{"compound": "VWO4", "space_group": "P-1, triclinic", "method": "r2SCAN+U", "atomic volume [Å³ per atom]": 11}